First-principles data

| crystal | symmetry | case | functional | remark | D(E) averaged from about 0.4 eV below to about 0.4 eV above EF [states/eV per atom] |
|---|---|---|---|---|---|
| InSbTe3 | P-1 | Pb substituting for In, 1 in 6 | r2SCAN meta-GGA | doubtful | 0.258 |